Computed values

r2SCAN+rVV10 run on KRu2P2 in I4/mmm finished: net moment = 0.00 μB per atom
r2SCAN run on Sn3Be8WSi4P16 in I-4, #82 (remark: the magnetic order is undecided) finished: net moment = 0.06 μB per atom
r2SCAN run on Cu7Ge in Fm-3m, #225 finished: net moment = 0.00 μB per atom
r2SCAN+rVV10 run on BiTl3Cl6 in P4_2/m, #84 finished: net moment = 0.00 μB per atom
r2SCAN0 run on VZr7Ba16O32 in P4/mmm, #123 (remark: the magnetic order is undecided) finished: net moment = 0.02 μB per atom
r2SCAN run on CdAg3 in P4/mmm, #123 finished: net moment = 0.00 μB per atom
r2SCAN+rVV10 run on ordered GeSe0.5S0.5 in Pmc2_1, #26 finished: net moment = 0.00 μB per atom
r2SCANh run on Ti5Zn4PbO16 in Cm, #8 finished: net moment = 0.00 μB per atom
r2SCAN+rVV10 run on IrNd2La in Pnma, #62 (remark: 4f moments left out; the magnetic order is undecided) finished: net moment = 0.12 μB per atom
r2SCAN run on chalcopyrite CuGaSe2 in I-42d finished: net moment = 0.00 μB per atom
r2SCAN run on Rh3Si4 in Pnma, #62 finished: net moment = 0.00 μB per atom
PBEsol run on PbMgLi2 in Fm-3m, #225 finished: net moment = 0.00 μB per atom